Computed values

- Cl2 on clean C54-TiSi2(001), coverage 0.64 per nm², reacted: split into 2 × Cl (on Ti), 1 Cl-Cl bond opened: r2SCAN+rVV10 (remark: the thin slab distorts; the surface is metastable, as it has a lower form) d_min(Cl_ads-Ti_surf) 2.26 Å
- SiCl4 on unpassivated TiC(100), coverage 0.82 per nm², intact: r2SCAN+rVV10 d_min(Cl_ads-Ti_surf) 2.61 Å, d_min(Si_ads-C_surf) 1.83 Å, maximum change in Si–Cl bond length upon adsorption 0.187 Å
- SiMe3Cl adsorbed on bare TiN(111), ending in Ti, coverage 1.08 per nm², intact: rev-vdW-DF2 (remark: at best metastable, as a reacted form is lower in r2SCAN+rVV10) d_min(Cl_ads-Ti_surf) 2.52 Å
- ZrCl4 precursor or gas species adsorbed on hydroxylated anatase TiO2(001), terminal OH site density 4.7/nm², coverage 0.78 per nm², intact: r2SCAN+rVV10 (remark: the real surface's reconstruction is left out) d_min(Cl_ads-Ti_surf) 2.43 Å, d_min(Zr_ads-O_surf) 2.12 Å, maximum change in Zr–Cl bond length upon adsorption 0.333 Å